Relaxed structures from a DFT study of the reaction F* + H* → HF(g) (recombinative desorption) at facing atoms of two dimer rows (Si-F and Ge-H) on otherwise H-covered Si(001)-2×1

They can include metastable forms, forms that only their symmetry keeps from distorting, and reference structures, such as a clean host or a free molecule. Many lattices were held, and may come from another functional. Learned potentials proposed many of the starting structures, and made any amorphous part.

A slab (1 F, 1 Ge, 47 H and 111 Si atoms), relaxed in r2SCAN+rVV10 with the first 64 atoms held:
160
Lattice="15.3748 0 0 0 15.3748 0 0 0 22.5" pbc="T T F"
H 1.922 0.789 6
H 5.766 0.789 6
H 9.609 0.789 6
H 13.453 0.789 6
H 1.922 3.055 6
H 5.766 3.055 6
H 9.609 3.055 6
H 13.453 3.055 6
H 1.922 4.633 6
H 5.766 4.633 6
H 9.609 4.633 6
H 13.453 4.633 6
H 1.922 6.899 6
H 5.766 6.899 6
H 9.609 6.899 6
H 13.453 6.899 6
H 1.922 8.476 6
H 5.766 8.476 6
H 9.609 8.476 6
H 13.453 8.476 6
H 1.922 10.742 6
H 5.766 10.742 6
H 9.609 10.742 6
H 13.453 10.742 6
H 1.922 12.32 6
H 5.766 12.32 6
H 9.609 12.32 6
H 13.453 12.32 6
H 1.922 14.586 6
H 5.766 14.586 6
H 9.609 14.586 6
H 13.453 14.586 6
Si 1.922 1.922 6.968
Si 5.766 1.922 6.968
Si 9.609 1.922 6.968
Si 13.453 1.922 6.968
Si 1.922 5.766 6.968
Si 5.766 5.766 6.968
Si 9.609 5.766 6.968
Si 13.453 5.766 6.968
Si 1.922 9.609 6.968
Si 5.766 9.609 6.968
Si 9.609 9.609 6.968
Si 13.453 9.609 6.968
Si 1.922 13.453 6.968
Si 5.766 13.453 6.968
Si 9.609 13.453 6.968
Si 13.453 13.453 6.968
Si 0 1.922 8.327
Si 3.844 1.922 8.327
Si 7.687 1.922 8.327
Si 11.531 1.922 8.327
Si 0 5.766 8.327
Si 3.844 5.766 8.327
Si 7.687 5.766 8.327
Si 11.531 5.766 8.327
Si 0 9.609 8.327
Si 3.844 9.609 8.327
Si 7.687 9.609 8.327
Si 11.531 9.609 8.327
Si 0 13.453 8.327
Si 3.844 13.453 8.327
Si 7.687 13.453 8.327
Si 11.531 13.453 8.327
Si 3.876 0 9.682
Si 7.655 0 9.682
Si 11.566 0 9.683
Si 15.343 0 9.682
Si 3.872 3.843 9.682
Si 7.653 3.844 9.681
Si 11.563 3.844 9.684
Si 15.343 3.843 9.682
Si 3.876 7.687 9.682
Si 7.652 7.687 9.681
Si 11.567 7.687 9.681
Si 15.347 7.687 9.682
Si 3.872 11.531 9.682
Si 7.653 11.531 9.681
Si 11.563 11.53 9.684
Si 15.343 11.531 9.682
Si 9.61 7.687 10.948
Si 1.922 0 10.956
Si 9.61 0 10.954
Si 1.92 3.844 10.959
Si 9.606 3.844 10.958
Si 1.925 7.688 10.959
Si 1.92 11.531 10.959
Si 9.606 11.531 10.957
Si 5.766 0 11.122
Si 13.456 0 11.123
Si 5.763 3.84 11.118
Si 13.454 3.842 11.123
Si 5.765 7.687 11.123
Si 13.457 7.688 11.121
Si 5.763 11.535 11.118
Si 13.454 11.533 11.123
Si 1.922 1.921 12.27
Si 9.611 1.92 12.271
Si 1.925 5.765 12.274
Si 9.615 5.772 12.269
Si 1.926 9.609 12.275
Si 9.616 9.603 12.268
Si 1.922 13.454 12.27
Si 9.611 13.454 12.271
Si 5.765 1.921 12.523
Si 13.457 1.921 12.524
Si 5.765 5.759 12.517
Si 13.459 5.766 12.521
Si 5.765 9.615 12.517
Si 13.459 9.609 12.522
Si 5.765 13.454 12.523
Si 13.457 13.454 12.524
Si 0.112 1.921 13.765
Si 3.734 1.917 13.762
Si 7.797 1.92 13.761
Si 11.426 1.921 13.76
Si 3.74 5.745 13.76
Si 0.112 5.766 13.766
Si 7.791 5.754 13.756
Si 11.43 5.768 13.761
Si 0.112 9.609 13.767
Si 3.741 9.631 13.761
Si 7.792 9.618 13.755
Si 11.429 9.607 13.761
Si 0.112 13.453 13.765
Si 3.735 13.458 13.762
Si 7.797 13.453 13.761
Si 11.426 13.453 13.761
Si 8.409 7.687 14.947
Si 0.719 0 14.983
Si 3.126 0 14.982
Si 8.409 0 14.983
Si 10.817 0 14.98
Si 0.722 3.842 14.982
Si 3.129 3.834 14.984
Si 8.414 3.84 14.982
Si 10.821 3.845 14.978
Si 0.69 7.687 14.994
Ge 3.135 7.687 15.022
Si 10.822 7.687 14.982
Si 0.722 11.532 14.982
Si 3.13 11.542 14.984
Si 8.413 11.533 14.981
Si 10.82 11.529 14.979
H 0.185 0 16.377
H 3.662 0.001 16.375
H 7.875 0 16.376
H 11.351 0 16.374
H 0.189 3.839 16.376
H 3.66 3.835 16.379
H 7.88 3.846 16.375
H 11.354 3.847 16.372
H 0.155 7.685 16.387
H 11.31 7.688 16.393
H 0.19 11.535 16.377
H 3.66 11.541 16.379
H 7.878 11.526 16.374
H 11.352 11.528 16.374
H 3.688 7.687 16.456
F 7.823 7.687 16.453

A slab (1 F, 1 Ge, 47 H and 111 Si atoms), relaxed in r2SCAN+rVV10 with the first 64 atoms held:
160
Lattice="15.3748 0 0 0 15.3748 0 0 0 22.5" pbc="T T F"
H 1.922 0.789 6
H 5.766 0.789 6
H 9.609 0.789 6
H 13.453 0.789 6
H 1.922 3.055 6
H 5.766 3.055 6
H 9.609 3.055 6
H 13.453 3.055 6
H 1.922 4.633 6
H 5.766 4.633 6
H 9.609 4.633 6
H 13.453 4.633 6
H 1.922 6.899 6
H 5.766 6.899 6
H 9.609 6.899 6
H 13.453 6.899 6
H 1.922 8.476 6
H 5.766 8.476 6
H 9.609 8.476 6
H 13.453 8.476 6
H 1.922 10.742 6
H 5.766 10.742 6
H 9.609 10.742 6
H 13.453 10.742 6
H 1.922 12.32 6
H 5.766 12.32 6
H 9.609 12.32 6
H 13.453 12.32 6
H 1.922 14.586 6
H 5.766 14.586 6
H 9.609 14.586 6
H 13.453 14.586 6
Si 1.922 1.922 6.968
Si 5.766 1.922 6.968
Si 9.609 1.922 6.968
Si 13.453 1.922 6.968
Si 1.922 5.766 6.968
Si 5.766 5.766 6.968
Si 9.609 5.766 6.968
Si 13.453 5.766 6.968
Si 1.922 9.609 6.968
Si 5.766 9.609 6.968
Si 9.609 9.609 6.968
Si 13.453 9.609 6.968
Si 1.922 13.453 6.968
Si 5.766 13.453 6.968
Si 9.609 13.453 6.968
Si 13.453 13.453 6.968
Si 0 1.922 8.327
Si 3.844 1.922 8.327
Si 7.687 1.922 8.327
Si 11.531 1.922 8.327
Si 0 5.766 8.327
Si 3.844 5.766 8.327
Si 7.687 5.766 8.327
Si 11.531 5.766 8.327
Si 0 9.609 8.327
Si 3.844 9.609 8.327
Si 7.687 9.609 8.327
Si 11.531 9.609 8.327
Si 0 13.453 8.327
Si 3.844 13.453 8.327
Si 7.687 13.453 8.327
Si 11.531 13.453 8.327
Si 3.875 0 9.681
Si 7.655 0 9.681
Si 11.569 0 9.683
Si 15.345 0 9.681
Si 3.864 3.841 9.678
Si 7.648 3.845 9.682
Si 11.569 3.849 9.69
Si 15.344 3.843 9.683
Si 3.869 7.687 9.679
Si 7.648 7.687 9.681
Si 11.575 7.687 9.683
Si 15.348 7.687 9.682
Si 3.864 11.533 9.678
Si 7.649 11.53 9.683
Si 11.569 11.526 9.691
Si 15.344 11.531 9.683
Si 9.611 7.687 10.941
Si 1.923 0 10.955
Si 9.611 0 10.951
Si 9.603 3.84 10.957
Si 1.917 3.851 10.962
Si 1.921 7.687 10.962
Si 1.917 11.523 10.963
Si 9.603 11.535 10.957
Si 5.767 0 11.119
Si 13.458 0 11.124
Si 5.753 3.835 11.11
Si 13.461 3.849 11.133
Si 5.76 7.687 11.115
Si 13.463 7.687 11.129
Si 5.754 11.539 11.11
Si 13.461 11.526 11.133
Si 1.924 1.923 12.265
Si 9.611 1.919 12.272
Si 1.935 5.771 12.278
Si 9.626 5.781 12.274
Si 1.936 9.603 12.279
Si 9.626 9.594 12.274
Si 1.925 13.452 12.265
Si 9.611 13.456 12.272
Si 5.756 1.92 12.519
Si 13.466 1.922 12.526
Si 5.692 5.756 12.499
Si 13.496 5.773 12.54
Si 5.692 9.619 12.498
Si 13.496 9.602 12.541
Si 5.756 13.454 12.519
Si 13.466 13.452 12.526
Si 7.725 5.695 13.716
Si 7.725 9.68 13.715
Si 0.121 1.928 13.767
Si 3.732 1.928 13.762
Si 7.791 1.915 13.754
Si 11.43 1.917 13.757
Si 0.15 5.796 13.796
Si 3.709 5.836 13.794
Si 11.449 5.755 13.764
Si 3.71 9.539 13.794
Si 0.15 9.578 13.796
Si 11.449 9.619 13.765
Si 0.121 13.446 13.767
Si 3.732 13.447 13.762
Si 7.792 13.459 13.754
Si 11.43 13.457 13.757
Si 8.466 7.687 14.6
Si 0.724 0 14.978
Si 3.132 0 14.974
Si 8.408 0 14.983
Si 10.816 0 14.981
Si 0.74 3.849 14.981
Si 8.418 3.829 14.982
Si 10.822 3.838 14.98
Si 3.15 3.867 14.962
Si 0.826 7.687 15.047
Si 10.849 7.687 14.975
Si 0.741 11.525 14.982
Si 3.15 11.508 14.962
Si 8.418 11.545 14.983
Si 10.823 11.536 14.981
Ge 3.316 7.687 15.33
H 5.405 7.678 16.256
H 0.191 -0.001 16.373
H 3.666 0 16.368
H 7.872 0 16.375
H 11.351 0 16.374
H 0.207 3.83 16.376
H 3.678 3.845 16.358
H 11.344 3.843 16.378
H 7.867 3.865 16.367
H 0.144 7.687 16.378
F 6.365 7.678 16.368
H 11.205 7.687 16.421
H 0.207 11.543 16.376
H 3.679 11.53 16.358
H 7.867 11.509 16.367
H 11.344 11.533 16.378
